Calculated properties

| formula | functional | remark | log10 of an upper bound on the high-pressure rate constant in s⁻¹ at 200 °C | log10 of an upper bound on the high-pressure rate constant in s⁻¹ at 300 °C | log10 of an upper bound on the high-pressure rate constant in s⁻¹ at 400 °C |
|---|---|---|---|---|---|
| the gas-phase reaction TaMeCl4 → TaMeCl3 + Cl | a collision-limit estimate on CCSD(T)//PBE0-D3(BJ) | not checked against measurements | -23.2 | -16.1 | -11.1 |